Ga-Zn-O in the amorphous phase (Ga:Zn at. ratio 1:2), Ga atom (bonded to 4 O; 2.80 Å from the defect) at interstitial H (charge +1; as a hydroxyl; nearest metals Zn at 2.3 Å, Ga at 2.4 Å, Ga at 2.8 Å, Zn at 3.0 Å and Zn at 3.1 Å) | LAK on r²SCAN geometries (remark: such values missed their lab check; a learned potential made the glass; includes a lasting rearrangement of the glass) | ⁷¹Ga C_Q: 7.3 MHz
α-cristobalite SiO2(101) with 4.9 single silanols per nm², O atom (in a molecule with no bond to the surface; bonded to C; accepting 2 H bonds from O) of intact adsorbed acetone, coverage 0.61 per nm² | HSE06 ΔSCF on r²SCAN+rVV10 geometries (remark: not checked against measurements) | core-level O 1s binding-energy shift (relative to O bonded to C in gaseous acetone): 0.60 eV
overall reaction Mo(PF3)6 (g) + 2SiCl4 (g) + 4H2 (g) → MoSi2 (s) + 6PF3 (g) + 8HCl (g) | rev-vdW-DF2 (remark: this method missed its lab check, putting depositions too far uphill) | reaction energy (electronic): 7.56 eV | Gibbs free energy change at 200 °C for gaseous reactants and products each at 1 bar: 1.62 eV | Gibbs free energy change at 300 °C for gaseous reactants and products each at 1 bar: 0.47 eV | Gibbs free energy change at 400 °C for gaseous reactants and products each at 1 bar: -0.66 eV
α-Al2O3, complex of an O interstitial and an O interstitial, charge +2, spin 1, about C1 symmetry, nucleus: O with 3 Al at 1.86 to 2.16 Å and 1 O at 2.07 Å, with the most spin | HSE06 hybrid DFT | site-projected net spin of p character (PAW sphere): 0.570 electrons
MoHCp(CO)2 adsorbed on Mo(110) | RPBE//rev-vdW-DF2 (remark: the same calculation in rev-vdW-DF2 missed its lab check; some starts fell apart, so it may be short-lived) | formation energy w.r.t. Mo(s) + CH4(g) + H2O(g) + H2(g): 7.26 eV
Al [No. 225], hop of a single Ru impurity into an adjacent Al vacancy, jump distance 2.83 Å, fractional displacement (0, 0.5, 0.5) | GGA-PBEsol (remark: not checked against measurements) | migration energy Em: 1.75 eV
the gas-phase dissociative ionization e⁻ + BH2(OiPr) → BH2⁺ + OiPr + 2 e⁻ | B2GP-PLYP-D3(BJ)//ωB97X-D3(BJ) (remark: not checked against measurements) | thermochemical threshold at 0 K: 14.25 eV
W_Ga-H complex near the a-Al2O3/a-InGaZnO4 interface, 0.5 Å from interface 1 on the amorphous InGaZnO4 side | HSE06 hybrid DFT (remark: one site in one model; the passivant doesn't stay bonded at the defect) | M_tot (spin) for charge state +4: 0.00 μ_B
gas-phase dissociation AlCl2(NHtBu)⁺ → AlCl2⁺ + NHtBu | ωB97M-V//ωB97X-D3(BJ) (remark: not checked against measurements) | fragmentation energy at 0 K: 3.46 eV
decomposition of chemisorbed or physisorbed AlHF2 to surface-bound AlHF and F on Al/Co-terminated CoAl(110) | RPBE//rev-vdW-DF2 | reaction barrier measured from the adsorbed reactant: 0.74 eV | apparent activation energy relative to the gas-phase reactant: -1.33 eV
dissociation step *CHCHO → *HCO + *CH on the (110) facet of W | rev-vdW-DF2 (remark: not checked against measurements) | reaction energy with each species adsorbed separately: -0.85 eV
reaction CH3C(CH3)CHC(CH3)CH3* → Hdmpd* + H* on Ru(10-15), Hdmpd: 2,4-dimethyl-1,3-pentadiene | harmonic transition-state theory on r²SCAN+rVV10//rev-vdW-DF2 (remark: the same calculation in rev-vdW-DF2 missed its lab check on barriers) | log10 of the forward rate constant in s⁻¹ at 200 °C: 12.9 | log10 of the forward rate constant in s⁻¹ at 300 °C: 12.8 | log10 of the forward rate constant in s⁻¹ at 400 °C: 12.8 | base-10 logarithm of the per-site reverse rate constant in s⁻¹ at 300 °C and unit coverages: 5.3
polar orthorhombic (Pca21) ZrO2 with Sc on 6.25% of the cation sites and compensating vacancies on 1.56% of the O sites, (001) film at -2% biaxial strain, one quasi-random Zr30Sc2O63 cell | HSE06 on r²SCAN+rVV10 geometries (remark: not checked against measurements) | calculated Eg (counting any defect levels): 4.91 eV
gas-phase reaction [La(SMe)3]2 → 2 La(SMe)3 | CCSD(T)//PBE0-D3(BJ) (remark: not checked against measurements) | enthalpy change of dissociation at 298 K: 289.4 kJ/mol
the aqueous cleavage of the In-N bond of InCl2(H2O)-NH2 (a cluster model of InN) by HF, 3 further explicit waters, etchant at 1 mol/L, a path on which the metal first binds the new group | PBE0-D3(BJ)/SMD//B3LYP-D4 (remark: this method missed its lab check; includes the metal's uptake of water; the metal may hold too few waters) | reactant-complex free energy at 25 °C, referenced to the free reactants: -23.5 kJ/mol | ΔG‡(TS1) vs. separated reactants (In–F formation, 25 °C): 7.3 kJ/mol | free energy at 25 °C of the intermediate with the bond unbroken and a new non-aqua ligand on the metal centre, relative to the isolated reactants: -26.5 kJ/mol | Gibbs energy of the In–N cleavage transition state (TS2) at 25 °C measured from the reactants at infinite separation: 30.7 kJ/mol | Gibbs free energy change from the separated reactants to the product complex at 25 °C: -4.6 kJ/mol
Ta2N [P-3m1], randomly placed Ti atoms on Ta sites, 3.0 per 100 lattice sites, or 5% of the Ta sites | LDA on PBEsol geometries | density of states at the Fermi level: 0.38 states/(eV atom)